Simulation summary

## low quartz (O$_2$Si), Cr substitutional on Si, N↑ − N↓ equivalent to 3 μB at q = -1 and 4 μB at q = -2, higher-lying local minimum at q = -2
r2SCAN results
remark: one charge would lose its carrier to a band; from an extrapolated curve; such barriers missed their lab check, and real ones can be far lower
Marcus capture barrier (electron capture at charge -1): 0.37 eV

## m-HfO$_2$, Au substitutional on Hf, spin magnetic moments of 1 and 0 μB in charge states -2 and -3, respectively
r2SCAN results
remark: it has rearranged away from the named sites; the carrier changes its orbital on the way; one vibration describes it poorly; other motions may carry the capture; the host also self-traps holes; such barriers missed their lab check, and real ones can be far lower
Marcus capture barrier (hole capture at charge -3): 0.17 eV